[RPBE at r2SCAN's lattice] 4H-carborundum, vanadium replacing silicon adjacent to hydrogen in an interstitial position, 4H polytype, charge -1, nearly C3v symmetry: H–V bond length at the defect = 1.684 angstrom